First-principles data

The (110) facet of Cu$_2$Ni$_2$Co [I4/mmm] (5.3 Å thick) was studied in EAM (force field), where its surface energy equals 1.8 J/m².
The (11-20) surface of GaAlAsSb [P3m1] (4.2 Å film) was studied in DFT (PBEsol), where its surface energy equals 0.5 J/m².
The (110) facet of TaTiSi$_4$ [F222] (4.1 Å thick) was studied in DFT (PBE) (remark: doubtful: it includes the strain energy of another functional's geometry), where its surface energy equals 2.0 J/m².
Within PET-OMAD-S+D3(BJ) (machine-learned potential), the (10$\bar{1}$0) facet of Al$_6$SbP$_2$As$_3$ [P31m] (18.1 Å thick) is found to have a surface energy of 1.1 J/m².
Within DFT (PBEsol), the (100) facet of GaPO$_4$ [I$\bar{4}$] (9.9 Å thick) is found to have a surface energy of 0.9 J/m².
The (11$\bar{2}$0) facet of ordered Mg$_{0.5}$Zn$_{0.5}$Se [P3m1] (6.1 Å thick) was studied in PBE+D4 (remark: doubtful: it includes the strain energy of another functional's geometry), where its surface energy equals 0.5 J/m².
The (110) facet of orthorhombic tridymite (SiO$_2$) [C222$_1$] (4.4 Å thick) was studied in DFT (r2SCAN) (remark: doubtful: it includes the strain energy of another functional's geometry), where its surface energy equals 0.7 J/m². In experiments on SiO2 (phase not stated), the mean surface energy is 0.2577 J/m² (powder, filler surface in air, sum of dispersion and polar components, gravimetric wetting measurement).
The (11-20) surface of Zn2SeTe [P3m1] (8.3 Å film) was studied in PET-MAD-S 1.6+D3(BJ) (machine-learned potential), where its surface energy equals 0.4 J/m².